Calculated properties

With PBE, we obtain for a (10-10)-oriented surface of delta-AuSn [No. 194] (15.3 Å film) a surface energy of 0.51 J/m2. Calculations on a (10-10)-oriented surface of Pb2CdS2Se [No. 164] (7.1 Å film) with LDA (remark: doubtful: it includes the strain energy of another functional's geometry) yield a surface energy of 0.61 J/m2. Calculations on a (010)-oriented surface of Sc2Sb2SeTe5 [No. 8] (4.0 Å film) with PBEsol yield a surface energy of 0.35 J/m2. With vdW-DF-cx, we obtain for the (001) surface of Ni2AuSn [Cmcm] (4.3 Å film) (remark: doubtful: it includes the strain energy of another functional's geometry) a surface energy of 1.54 J/m2. With PET-OMat-S (machine-learned potential), we obtain for a (100)-oriented surface of In2GaAl2Sb5 [No. 44] (6.8 Å film) a surface energy of 0.44 J/m2. With r2SCAN, we obtain for a (0001)-oriented surface of alpha-quartz silicon(IV) oxide [No. 154] (10.9 Å film) (remark: doubtful: it includes the strain energy of another functional's geometry) a surface energy of 2.50 J/m2. Experiment gives SiO2 (quartz, P3121) a mean surface energy of 0.78 J/m² (powder). Calculations on the (100) surface of AgInSe2 [P4/nmm] (5.9 Å film) with r2SCAN (remark: doubtful: it includes the strain energy of another functional's geometry) yield a surface energy of 0.58 J/m2. With MACE-MPA-0 (machine-learned potential), we obtain for a (110)-oriented surface of MnFePtGa [No. 216] (4.2 Å film) a surface energy of 1.46 J/m2. With r2SCAN, we obtain for a (11-20)-oriented surface of CaGeSi [No. 160] (11.8 Å film) a surface energy of 1.02 J/m2. Calculations on a (001)-oriented surface of SC16 gallium monoarsenide (3.5 Å film) with r2SCAN yield a surface energy of 0.33 J/m2. Experiment gives GaAs (F-43m) a surface energy of 0.76 J/m² ((110) face, fracture surface energy). With r2SCAN, we obtain for the (100) surface of TiNiSi2 [Pmn21] (3.8 Å film) (remark: doubtful: it includes the strain energy of another functional's geometry) a surface energy of 1.58 J/m2. With r2SCAN, we obtain for a (010)-oriented surface of orthorhombic molybdenum digermanide (6.9 Å film) (remark: doubtful: it includes the strain energy of another functional's geometry) a surface energy of 1.88 J/m2. With PBE, we obtain for the (101) surface of RuNiSi4 [P4/mmm] (6.4 Å film) a surface energy of 1.08 J/m2. Calculations on the (11-20) surface of MgZnO2 [P3m1] (4.9 Å film) with BLYP (remark: doubtful: it includes the strain energy of another functional's geometry) yield a surface energy of 1.07 J/m2. With SevenNet-0 (machine-learned potential), we obtain for the (110) surface of B2 CoFe [Pm-3m] (5.9 Å film) a surface energy of 2.10 J/m2. With PET-MAD-S 1.6 (machine-learned potential), we obtain for a (010)-oriented surface of ordered Cs0.5Rb0.5 [No. 11] (8.4 Å film) a surface energy of 0.06 J/m2.